Computed values

CoPt2NiSi2 (R3m), +0.75% biaxial strain in the (0001) plane by DFT-PBEsol -> lowest q = 0 optical phonon frequency ν_opt (minus sign if imaginary) 106.6 cm-1
stannite-type Cu2HgSiTe4, +1.6% uniaxial strain along [100] by DFT (LDA) (remark: doubtful: differences from other cells or methods may come from unequal k-meshes, smearings or other settings) -> lowest q = 0 optical phonon frequency ν_opt (minus sign if imaginary) 37.92 cm-1
RbCs2NbO4 (rubidium cesium niobium oxide) (#121) by DFT-r2SCAN -> lowest q = 0 optical phonon frequency ν_opt (minus sign if imaginary) 32.19 cm-1, average electronic part of the relative permittivity 2.656, directionally averaged long-wavelength refractive index 1.630, optical birefringence (extraordinary minus ordinary) 0.037
Li2PtO3 (lithium platinate) (#12) by DFT-r2SCAN -> lowest q = 0 optical phonon frequency ν_opt (minus sign if imaginary) 153.5 cm-1, average electronic part of the relative permittivity 5.041, directionally averaged long-wavelength refractive index 2.245
TiBr2 (titanium dibromide) (#160) by PET-OMat-S+D3(BJ) (machine-learned potential) -> lowest q = 0 optical phonon frequency ν_opt (minus sign if imaginary) 119.5 cm-1
Pb2SSe (I-42d) by DFT-HSE06 -> lowest q = 0 optical phonon frequency ν_opt (minus sign if imaginary) -32.17 cm-1
AuBiS2 (R-3m), -0.75% biaxial strain in the (0001) plane by PET-OMat-S (machine-learned potential) -> lowest q = 0 optical phonon frequency ν_opt (minus sign if imaginary) 40.13 cm-1
ceria (cerium dioxide) (#225), +2.4% uniaxial strain along [110] by DFT-PBEsol -> lowest q = 0 optical phonon frequency ν_opt (minus sign if imaginary) 263.3 cm-1
Y2Ru2Zn intermetallic (#71), +2.4% shear strain between [010] and [100] by DFT-PBEsol -> lowest q = 0 optical phonon frequency ν_opt (minus sign if imaginary) 112.3 cm-1
CrB-type vanadium monoboride, +2.4% biaxial strain in the (100) plane by DFT-HSE06 -> lowest q = 0 optical phonon frequency ν_opt (minus sign if imaginary) 252.6 cm-1
NaLiSn2Cl6 (sodium lithium tin chloride) (#146) by HISS+SOC -> lowest q = 0 optical phonon frequency ν_opt (minus sign if imaginary) 42.75 cm-1
PdPtSn2S8 (P-1), +2.4% biaxial strain in the (100) plane by r²SCAN+D3(BJ) -> lowest q = 0 optical phonon frequency ν_opt (minus sign if imaginary) 77.17 cm-1
ordered ZnS0.5Se0.5 (#115), at 1.5 GPa by MACE-MPA-0 (machine-learned potential) -> lowest q = 0 optical phonon frequency ν_opt (minus sign if imaginary) 59.37 cm-1
FeO4 (iron oxide) (#121), at 6 GPa by rVV10 -> lowest q = 0 optical phonon frequency ν_opt (minus sign if imaginary) 114.8 cm-1
Cu2ZnSnS3Se (#1), +2% uniaxial strain along [010] by DFT-r2SCAN -> lowest q = 0 optical phonon frequency ν_opt (minus sign if imaginary) 69.41 cm-1
BaCaH2O2At2 (#8) by PET-MAD-S 1.6+D3(BJ) (machine-learned potential) -> lowest q = 0 optical phonon frequency ν_opt (minus sign if imaginary) 31.97 cm-1
fluorite-type PtSn2, +1% biaxial strain in the (111) plane by optB88-vdW -> lowest q = 0 optical phonon frequency ν_opt (minus sign if imaginary) 107.4 cm-1
MgYAu2Hg2 intermetallic (#164), on the lattice of MgYAu2Zn2 by PET-OMAD-S (machine-learned potential) -> lowest q = 0 optical phonon frequency ν_opt (minus sign if imaginary) 32.35 cm-1
RbCdClBr2 (P21/m), +1.5% biaxial strain in the (001) plane, other dimensions held by DFT-PBEsol -> lowest q = 0 optical phonon frequency ν_opt (minus sign if imaginary) 35.13 cm-1, average electronic part of the relative permittivity 3.286, directionally averaged long-wavelength refractive index 1.813
Y2CoCuC (P4/mmm) by PET-OMat-S (machine-learned potential) -> lowest q = 0 optical phonon frequency ν_opt (minus sign if imaginary) 66.98 cm-1
ZrSi2-type hafnium disilicide, +1.5% biaxial strain in the (010) plane, other dimensions held by DFT-r2SCAN -> lowest q = 0 optical phonon frequency ν_opt (minus sign if imaginary) 101.6 cm-1
Ga7P5Sb2 (R3m), on the lattice of In7P5Sb2 by DFT-r2SCAN -> lowest q = 0 optical phonon frequency ν_opt (minus sign if imaginary) 32.31 cm-1
PbSn2S2Se (#36) by DFT-r2SCAN -> lowest q = 0 optical phonon frequency ν_opt (minus sign if imaginary) 30.43 cm-1
ZrSn2S5Se (#156), -1.6% biaxial strain in the (0001) plane by r²SCAN+D3(BJ) -> lowest q = 0 optical phonon frequency ν_opt (minus sign if imaginary) 20.99 cm-1